{"formula": "MgAlInS2Te2", "sg": "C2, No. 5", "xc": "r2SCAN", "mass density [g/cm^3]": 3.947, "average nearest-neighbor distance [Å]": 2.429, "lattice parameter along the a axis [Å]": 8.371, "unit cell dimension b [Å]": 11.01, "lattice parameter c [Å]": 5.991, "angle between the a and c axes of the conventional cell [degrees]": 132.3}
{"formula": "HfPd2O6", "sg": "P-31m, No. 162", "xc": "HSE06", "mass density [g/cm^3]": 8.179, "average nearest-neighbor distance [Å]": 1.986, "lattice parameter along the a axis [Å]": 5.048, "lattice parameter c [Å]": 4.482, "mean bond length between the Hf site and its 6 nearest neighbours [Å]": 2.089}
{"formula": "Y2SeO6", "sg": "I-42m", "xc": "HSE06", "mass density [g/cm^3]": 4.847, "average nearest-neighbor distance [Å]": 1.911, "lattice parameter along the a axis [Å]": 4.029, "lattice parameter c [Å]": 14.89, "mean bond length between the Se site and its 4 nearest neighbours [Å]": 1.630}
{"formula": "InSbTe2", "sg": "C2/m, No. 12", "xc": "HSE06", "mass density [g/cm^3]": 5.439, "average nearest-neighbor distance [Å]": 2.861, "lattice parameter along the a axis [Å]": 18.69, "unit cell dimension b [Å]": 4.259, "lattice parameter c [Å]": 7.555, "angle between the a and c axes of the conventional cell [degrees]": 93.05}
{"formula": "CuBiS2", "sg": "R-3m, No. 166", "xc": "PBEsol", "mass density [g/cm^3]": 7.332, "average nearest-neighbor distance [Å]": 2.611, "lattice parameter along the a axis [Å]": 3.841, "lattice parameter c [Å]": 17.90, "mean bond length between the Cu site and its 6 nearest neighbours [Å]": 2.540, "expt.": "CuBiS2 (emplectite, Pnma): density 6.38 g/cm³ (298 K, specific gravity)"}
{"formula": "ZrCrW", "sg": "P-4m2, No. 115", "xc": "r2SCAN", "mass density [g/cm^3]": 10.78, "average nearest-neighbor distance [Å]": 2.670, "lattice parameter along the a axis [Å]": 5.251, "lattice parameter c [Å]": 7.309, "mean bond length between the Zr site and its 16 nearest neighbours [Å]": 3.097}
{"formula": "ScVTa2O8", "sg": "P2, No. 3", "xc": "r2SCAN", "mass density [g/cm^3]": 7.141, "average nearest-neighbor distance [Å]": 1.954, "lattice parameter along the a axis [Å]": 4.723, "unit cell dimension b [Å]": 5.662, "lattice parameter c [Å]": 5.093, "angle between the a and c axes of the conventional cell [degrees]": 90.03}
{"formula": "MgCu2TiTe4", "sg": "I-4", "xc": "HSE06", "mass density [g/cm^3]": 5.099, "average nearest-neighbor distance [Å]": 2.633, "lattice parameter along the a axis [Å]": 6.158, "lattice parameter c [Å]": 12.19, "mean bond length between the Te site and its 4 nearest neighbours [Å]": 2.659}